formula; system; method; remark; 14N isotropic hyperfine interaction at the main spin-bearing atom, charge state +4 [MHz]
an O vacancy with 2 N in place of 2 O beside it near the interface of amorphous SiO2 on amorphous InGaZnO4 (model 2); 1.3 Å into the amorphous InGaZnO4 from interface 2; DFT-HSE06; "one site in one model; the defect moves or rebonds away from this site; this method missed its lab check"; 15.9